Simulation summary

Ba1 Li4 Sb2 [R-3m, #166]; PET-MAD-S 1.6 (machine-learned potential); bulk modulus 29 GPa
Nb3WMo6 [Amm2]; PET-OMat-S (machine-learned potential); bulk modulus 233 GPa
Co1 Cu2 Mg2 Zn1 [C2/m, #12]; PET-OMat-S (machine-learned potential); bulk modulus 91 GPa
barium aluminum tantalate [Fm-3m, #225]; DFT (PBEsol); bulk modulus 176 GPa
Al2 Ru1 Ti1 [P-6m2, #187]; PET-OMAD-S (machine-learned potential); bulk modulus 131 GPa
Cd1 Pb1 S2 Sn4 Te4 [Cm, #8]; DFT (PBEsol); bulk modulus 49 GPa
TiTaAl [P63/mmc]; DFT (PBEsol); bulk modulus 156 GPa
F2 O2 Pd1 [P-1, #2]; rVV10; bulk modulus 34 GPa
Bi1 La1 O6 Ti1 [P312, #149]; DFT (PBEsol); bulk modulus 129 GPa
ordered KBr0.2I0.8 [I4/mmm, #139]; PET-MAD-S 1.6 (machine-learned potential); bulk modulus 12 GPa
Ba2 Ga4 In1 Mg1 Zn2 [C222, #21]; hybrid DFT (HSE06); bulk modulus 46 GPa
Ba1 Cu4 O4 Sr1 [I-4m2, #119]; PET-OMAD-S (machine-learned potential); bulk modulus 75 GPa
Ag3 K1 Se2 [P-3m1, #164]; DFT (PBEsol); bulk modulus 15 GPa
Co1 Cu6 Pt5 [P-62m, #189]; DFT (PBEsol); bulk modulus 219 GPa
Pt4 S1 Se4 Te3 [Cm, #8]; rVV10; bulk modulus 52 GPa
Al1 In2 N4 Sc1 [R3m, #160]; PET-MAD-S 1.6+D3(BJ) (machine-learned potential); bulk modulus 216 GPa